Simulation summary

crystal  symmetry  system  theory  result
tetragonal RuRhNi$_{2}$  #119  -  DFT-r2SCAN  density of states within about 0.2 eV of the Fermi energy 1.021 states/eV per atom; average band velocity magnitude at E$_{F}$ 3.523 10⁵ m/s
hexagonal FePt$_{2}$  #194  (11-20)-oriented surface, 8.6 Å thick film  DFT-HSE06  density of states within about 0.2 eV of the Fermi energy 0.431 states/eV per atom; maximum local spin moment 3.685 μB